First-principles data

When a Pt atom occupying a Ge lattice site in tetragonal germania (ground-state structure at each charge state q) is calculated with HSE06 (remark: not checked against measurements), the lowest principal value of the elastic dipole (positive if it expands the crystal) (charge 0) is 5.3 eV, the middle principal value of the elastic dipole (positive if it expands the crystal) (charge 0) is 6.7 eV and the highest principal value of the elastic dipole (positive if it expands the crystal) (charge 0) is 13.0 eV.

When an O atom (neighbours Ga at 1.85 Å (which has 4 O), Zn at 2.03 Å (4 O), Zn at 2.04 Å (4 O), Zn at 2.07 Å (5 O)) in amorphous Ga-Zn oxide (Ga:Zn = 1:1) (defect-free, quenched sample 8) is calculated with r²SCAN ΔSCF (remark: not checked against measurements; a learned potential made the glass), the core-level O 1s binding-energy shift (relative to its element's mean in the defect-free film) is 0.05 eV.

We ran r2SCAN on a freestanding [2-1-10]-oriented nanowire, 0.49 nm in diameter, of Pd<sub>2</sub>Al<sub>3</sub> (P-3m1) (periodic Al<sub>3</sub>Pd<sub>2</sub> cell of 5 atoms, current parallel to the wire, at 300 K) (remark: not checked against measurements; partly reconstructed from the ideal cut) and found that its ballistic conductance is 3.00 G₀, its ballistic conductance per cross-sectional area is 1.23 ×10¹⁵ S/m², its ratio to the bulk's ballistic conductance per area is 2.29 and its ratio to the bulk's conductivity (at the same constant relaxation time) is 2.51.

When the reaction 1/2 F2(g) → F(surface) on W(110) + 0.5 ML O (2×1, 3-fold hollow) + 3.5 F(ads) per nm² (surface area of 1.13 nm² per cell) is calculated with r²SCAN+rVV10 (remark: this method missed its lab check), the mean reaction energy (from zero up to this coverage) is -4.08 eV.

When an ordered monolayer of the alkyne C8H6 (R-C≡CH → RCC* + ½ H2, R = phenyl) on bare Al(111) (4.15 molecules per nm², 2 per cell) is calculated with rev-vdW-DF2 (remark: this kind of calculation missed its lab check; such tilts were far too large), the mean tilt of the tails from the surface normal is 29 degrees.

When a Si–Si defect pair (Si<sub>Ga</sub>–Si<sub>Ga</sub>) in zinc-blende gallium phosphide (charge 0, Cs symmetry, local vibrational mode: the 2nd highest of 6) is calculated with r2SCAN (remark: the structure may be metastable in r2SCAN), the share of the mode's kinetic energy (on the defect's Si with the shorter distance to its nearest P) is 0.50, the share of the mode's kinetic energy (on a P 2.27 Å from the defect's Si, the higher in share of 2 such) is 0.19, the share of the mode's kinetic energy (on a P 2.27 Å from the defect's Si, the lower in share of 2 such) is 0.19, the share of the mode's kinetic energy (on the defect's Si with the longer distance to its nearest P) is 0.07 and the angle of the motion from a ⟨110⟩ direction (for the defect's Si with the shorter distance to its nearest P) is 0 degrees.

We ran HSE06 on r²SCAN geometries on an O atom (bonded to 3 In and 1 Ga at 1.86 to 2.39 Å) in amorphous indium gallium oxide with an atomic In:Ga ratio of 2:1 (pristine structure from quench run 8) (remark: such values missed their lab check; a learned potential made the glass) and found that its quadrupole coupling C_Q of ¹⁷O is 3.87 MHz.

We ran HSE06 on an Ir atom occupying an Al lattice site in 2H-aluminum nitride (charge 0, spin 1, about C3v symmetry, nucleus: Ir with 4 N at 2.06 to 2.07 Å, part of the defect and with the most spin) (remark: transition-metal guests' couplings missed their lab check; much of the isotropic part may be the PAW potential's error; the PAW potential made test molecules' isotropic parts too large; the orbital term is left out, and may be large; the isotropic part lacks core polarization; in a test radical the isotropic part was over 25% off the all-electron value) and found that its principal ¹⁹³Ir hyperfine value (smallest in size) is -40.5 MHz, its principal ¹⁹³Ir hyperfine value (middle in size) is -40.5 MHz and its principal ¹⁹³Ir hyperfine value (largest in size) is -104 MHz.

When a ligand-transfer intermediate in the gas-phase reaction Zr(CH<sub>3</sub>)F<sub>3</sub> + Al(CH<sub>3</sub>)<sub>3</sub> → Zr(CH<sub>3</sub>)<sub>2</sub>F<sub>2</sub> + Al(CH<sub>3</sub>)<sub>2</sub>F (singlet, containing both reactant and product bonds, off the reaction pathway) is calculated with ωB97X-D3(BJ), the Zr-F distance (bond that the reaction breaks) is 2.20 Å, the Zr-F Mayer bond order (bond that the reaction breaks) is 0.33, the Al-C distance (bond that the reaction breaks) is 2.05 Å, the Al-C Mayer bond order (bond that the reaction breaks) is 0.78, the Zr-C distance (bond that the reaction forms) is 2.55 Å and the Zr-C Mayer bond order (bond that the reaction forms) is 0.37.

When Mg_6 supported on the 0.25 ML (2×2) phase of hcp-bound O on Ru(0001) (lowest-energy structure found, unreacted with the surface) is calculated with r²SCAN+rVV10 (remark: this method missed its lab check; a larger cell may hold a lower, longer shape; rests on an intact structure that is metastable against reacting with the surface; the slab's magnetism may be an artefact), the binding energy per atom against isolated adatoms (positive if bound) is -0.05 eV, the energy to detach one atom as an isolated adatom is 0.01 eV, the energy per atom relative to the bulk metal is -0.65 eV, the binding energy per atom against free atoms (positive if bound) is 2.47 eV, the energy to split into adsorbed clusters of 4 and 2 atoms is -0.33 eV and the energy to split into adsorbed clusters of 3 and 3 atoms is -0.22 eV.

We ran r²SCAN on r²SCAN+rVV10 geometries on the reaction Si-O + HBr → Si-Br + H-O of one molecule with one Si-O bond in amorphous-phase Hf<sub>2</sub>Si<sub>2</sub>O<sub>5</sub>N<sub>2</sub> (at one 1.6 Å bond picked for a low transition state and for a low product, with the attacked Si bonded to 3 O and 1 N, and the leaving O to 1 Si and 1 Hf at an angle of 137° to the bond) (remark: barely checked against measurements; a learned potential made the glass; other bonds change too; probably about 0.2 eV too low, to judge by coupled cluster on molecules; the search is unsure in glasses with a metal; the highest of 2 saddles; includes the molecule's move from another atom, where it may react more easily; the attacked bond doesn't fully break) and found that its activation barrier (from the molecule's lowest state beside the bond) is 0.42 eV.

We ran ωB97X-D3(BJ) on the product complex of the gas-phase abstraction Cu(Me-amd) + O → Cu(CH3NC(CH3)NCH2) + OH (triplet; Me-amd: N,N'-dimethylacetamidinate) and found that its entropy at 298 K and 1 bar relative to the separated reactants is -118.2 J/(mol K), its Cu-O distance (additional bond between the two reactants) is 1.78 Å, its Cu-O Mayer bond order (additional bond between the two reactants) is 1.08, its total Hirshfeld charge on the first reactant's atoms is 0.49 e and its net spin population on the first reactant's atoms is 1.83.

We ran HSE06 on a C vacancy with added H near the interface of SiO<sub>2</sub> on the polar faces of 4H-SiC (4H-SiC(0001) Si-face/SiO<sub>2</sub>, interface no. 1, 3.8 Å on the semiconductor side) (remark: one site in one model; the passivant doesn't stay bonded at the defect; this method missed its lab check) and found that its transition level above valence band of 4H-SiC (0/-1) is 2.28 eV.

We ran PBEsol on r²SCAN+rVV10 geometries on a free-standing (101) slab of tetragonal (P42/nmc) ZrO<sub>2</sub> with 6 cation layers (indexed on a 3.6 × 3.6 × 5.2 Å cell, with 2 H2O taken up on each face, doped with 2 Y for Zr and 1 O vacancy per 45 Å² cell, dopants in the outermost cation layer) (remark: not checked against measurements) and found that its solution energy (taking up bixbyite Y2O3 and giving off monoclinic ZrO2) is -0.650 eV per Y.

When HF₂⁻-mediated Nb–O bond scission in the Nb₂O₅ model cluster NbO(OH)₂-ONbO(OH)₂ in water (explicit solvation by 3 further H2O, 1 mol dm⁻³ etchant, mechanism in which the metal first coordinates the new ligand) is calculated with ωB97M-V/SMD//B3LYP-D4 (remark: this method missed its lab check; the change with temperature is unreliable; rough, as its top isn't a saddle; the metal has fewer neighbors than in many solids, so may react far more easily than its film; the metal may hold too few waters; ωB97M-V's barriers on metals are below measured ones; forms with a further bridge, which can be much lower, were left out), the log10 of the Eyring rate per bond in s⁻¹ (80 °C, 1 mol/L of etchant) is 5.3.

When cleavage along a (100) plane decorated with H interstitials in Ga<sub>2</sub>O<sub>3</sub> (gallium(III) oxide) (C2/m) (β-Ga2O3-type structure, b < c < a, β = 104°, 5.64 H/nm² (1 per primitive surface cell), charge-neutral cell, cleaved between atomic planes 1.83 Å apart, O-terminated on both faces) is calculated with r2SCAN, the rigid separation energy (at a rigid opening of 0.25 Å) is 0.139 J/m², the rigid separation energy (at a rigid opening of 0.34 Å) is 0.220 J/m², the rigid separation energy (at a rigid opening of 0.45 Å) is 0.318 J/m², the rigid separation energy (at a rigid opening of 0.65 Å) is 0.480 J/m², the rigid separation energy (at a rigid opening of 0.9 Å) is 0.645 J/m² and the rigid separation energy (at a rigid opening of 1.4 Å) is 0.865 J/m².

We ran PBEsol ΔSCF on r²SCAN+rVV10 geometries on an O atom (bonded to C and Al; accepting an H bond from O; one of 3 alike) of intact adsorbed Al(OMe)3 on α-Al<sub>2</sub>O<sub>3</sub> (0001) (hydroxylated, bridging OH: 15.3 nm⁻²) (coverage 0.73 × 10¹⁴ cm⁻²) (remark: not checked against measurements) and found that its core-level O 1s binding-energy shift (relative to O bonded to C and Al in gaseous Al(OMe)3) is -1.57 eV.

We ran r2SCAN on the 20 non-hydroxyl O atoms (those within 4 Å of the defect) at an O vacancy holding two H (charge +2; as one H on metal and a hydroxyl; the missing O was bonded to 3 In and 1 Ga; nearest metals Ga at 1.8 Å, In at 2.2 Å, In at 2.5 Å, In at 2.8 Å and In at 3.6 Å) in a-In–Ga–Zn–O with cation ratio In:Ga:Zn = 10:1:1 (remark: not checked against measurements; a learned potential made the glass; includes a lasting rearrangement of the glass; without the cell's charged background, about 0.2 eV higher per unit of positive charge) and found that its mean initial-state O 1s binding-energy shift (relative to the same atoms without the defect) is 0.07 eV.

When a Ti–Mg defect pair (Ti<sub>Hf</sub>–Mg<sub>Hf</sub>) in monoclinic hafnia (charge state 0) is calculated with r2SCAN, the Bader charge of Hf (one atom 4.0 Å from the defect's centre) is 2.65 e, the Bader charge of Hf (one atom 4.4 Å from the defect's centre) is 2.65 e and the Bader charge of Hf (one atom 5.1 Å from the defect's centre) is 2.66 e.

When the band of the bend of SiH bonded to Ge and two Si (2 modes per cell) at the reacting site after the step SiH2* → SiH* + H* (bridging neighbouring atoms of two dimers in one row (Ge and Ge)) on (001)-oriented silicon (2×1 surface, bare apart from the active site) (in-plane cell area of 2.4 nm²) is calculated with r²SCAN+rVV10 (remark: the product may have lower forms), the harmonic wavenumber of the band's lowest mode is 599 cm-1 and the harmonic wavenumber of the band's highest mode is 630 cm-1.

We ran r2SCAN on an In atom (bonded to 6 O; 3.66 Å from the defect) at an O vacancy holding one H (charge -1; as H on metal; the missing O was bonded to 1 In, 2 Ga and 1 Zn; nearest metals Ga at 1.8 Å, In at 1.9 Å, Ga at 2.3 Å, Zn at 2.3 Å and Ga at 3.5 Å) in a-In–Ga–Zn–O with cation ratio In:Ga:Zn = 3:2:1 (remark: such values missed their lab check, which had only other elements; a learned potential made the glass; metals trap two of the electrons, and in HSE06 such forms are almost never as stable as charge +1) and found that its quadrupole coupling C_Q of ¹¹⁵In is -118 MHz and its field-gradient asymmetry η is 0.18.

When an individual Sn atom on the (110) surface of Cu is calculated with transition-state theory on r²SCAN+rVV10 (remark: this method missed its lab check on barriers), the rate per path of hopping in the easiest direction (25 °C) is 6.2e+07 s⁻¹, the rate per path of hopping in the easiest direction (100 °C) is 4.8e+08 s⁻¹, the rate per path of hopping in the easiest direction (250 °C) is 5e+09 s⁻¹ and the rate per path of hopping in the easiest direction (400 °C) is 1.8e+10 s⁻¹.

When a C atom (bonded to 2 H, C and Al; C-C 1.54 Å, C-Al 1.95 Å) of intact adsorbed AlEt2Cl on (101) surface of α-cristobalite SiO<sub>2</sub> with a single-silanol density of 4.9 nm⁻² (coverage 0.61 × 10¹⁴ cm⁻²) is calculated with PBEsol ΔSCF on r²SCAN+rVV10 geometries (remark: not checked against measurements), the core-level C 1s binding-energy shift (relative to C bonded to 2 H, C and Al in gaseous AlEt2Cl) is -1.13 eV.

When NH<sub>3</sub>-assisted hydrolysis of the Si–C bond in Si(OH)<sub>2</sub>F-CH<sub>3</sub> (a low-k organosilicate cluster model) in aqueous solution (3 additional explicit H₂O, etchant at 1 mol L⁻¹, associative reaction path) is calculated with ωB97M-V/C-PCM//B3LYP-D4 (remark: this method missed its lab check), the Gibbs energy barrier at 25 °C (largest rise from the reactants or any minimum reached first) is 155.2 kJ/mol and the log10 of the Eyring rate per bond in s⁻¹ (25 °C, 1 mol/L of etchant) is -14.4.

When an In atom (bonded to 6 O; to 5 O without the defect; 3.17 Å from the defect) at an O vacancy (charge +2; the missing O was bonded to 3 In; nearest metals In at 2.1 Å, In at 2.3 Å, In at 2.4 Å, In at 3.0 Å and In at 3.2 Å) in a-In–Ga–Zn–O with cation ratio In:Ga:Zn = 5:1:6 is calculated with HSE06 on r²SCAN geometries (remark: such values missed their lab check, which had only other elements; a learned potential made the glass), the quadrupole coupling C_Q of ¹¹⁵In is -208 MHz.

When an H atom (of a hydroxyl; nearest O at 0.973 and 2.01 Å; its O has Ga at 1.87 Å (which has 4 O), In at 2.24 Å (6 O), Zn at 2.49 Å (4 O)) at interstitial H (charge +1; as a hydroxyl; nearest metals Ga at 2.3 Å, Ga at 2.6 Å, In at 2.7 Å, Zn at 3.0 Å and Ga at 3.2 Å) in a-In–Ga–Zn–O with cation ratio In:Ga:Zn = 1:4:1 is calculated with HSE06 on r²SCAN geometries (remark: such values missed their lab check, which had only other elements; a learned potential made the glass), the quadrupole coupling C_Q of ²H is 0.272 MHz and the field-gradient asymmetry η is 0.08.

When hydrogen interstitial defect in amorphous In-Ga-Zn oxide of metal composition In:Ga:Zn = 4:1:1 (S3 (174-atom structural model)) is calculated with DD-PBE0 + transition-state theory with r²SCAN prefactors (remark: a learned potential made the glass; the activation energy is too high, to judge by measurements), the activation energy of the defect's diffusivity (charge +1, 100 to 400 °C) is 1.13 eV and the log10 of the diffusivity's Arrhenius prefactor in cm²/s (charge +1, 100 to 400 °C) is -2.3.

We ran r²SCAN+rVV10 on rev-vdW-DF2 geometries on an ordered monolayer of the amine C18H39N (R-NH2 → RNH2*, R = octadecyl) on pristine RuO<sub>2</sub>(110) (coverage 3.4 molecules nm⁻², 2 per surface cell) (remark: not checked against measurements; r2SCAN+rVV10's magnetism here may be an artefact) and found that its work function of the uncoated surface is 5.61 eV.

When an O atom (bonded to 1 In and 2 Ga; 2.85 Å from the defect) at an O vacancy holding one H (charge +1; as H on metal; the missing O was bonded to 2 In and 2 Ga; nearest metals Ga at 2.1 Å, In at 2.2 Å, Ga at 2.4 Å, In at 2.9 Å and In at 3.4 Å) in amorphous indium gallium oxide with an atomic In:Ga ratio of 1:1 is calculated with r2SCAN (remark: not checked against measurements; a learned potential made the glass; the structure isn't a minimum in HSE06; without the cell's charged background, about 0.2 eV higher per unit of positive charge; with the core hole its sign may differ), the initial-state O 1s binding-energy shift (relative to its element's mean in the defect-free film) is 0.40 eV and the initial-state O 1s binding-energy shift (relative to the same atom without the defect) is 0.32 eV.

We ran optB88-vdW//rev-vdW-DF2 on the bond scission of adsorbed POF<sub>3</sub> that gives PF<sub>2</sub>O* and F* on platinum (111) (remark: the same calculation in rev-vdW-DF2 missed its lab check; the saddle is mainly another motion than the bond's breaking) and found that its activation barrier from the adsorbed reactant is 0.74 eV and its energy of the transition state relative to the gas-phase reactant is 0.36 eV.

We ran PBE0-D3(BJ)//ωB97X-D3(BJ) on the reactant complex of the gas-phase addition Nb((CH3)3CN)(N(CH3)2)3 + BCl3 → Nb(BCl2NC(CH3)3)(N(CH3)2)3Cl (singlet state) (remark: not checked against measurements) and found that its enthalpy at 298 K relative to the separated reactants is -178.4 kJ/mol.

When H migration by the interstitial mechanism in ZrSiO4 (I41/amd) (path: the lowest for long-range travel, charge -1) is calculated with PBEsol (remark: not checked against measurements), the migration barrier is 0.39 eV, the migration volume (positive if pressure raises the barrier) is -1.1 Å³, the slope of the migration barrier with tensile biaxial strain in the (001) plane is -2 meV/% and the slope of the migration barrier with tensile strain under uniaxial stress along [100] is -1 meV/%.